V$_2$Au (C2/m); GGA-PBEsol; average volume per atom: 14.5 A^3/atom
ScV$_4$Ru$_5$ (P4/mmm); r²SCAN; average volume per atom: 13.9 A^3/atom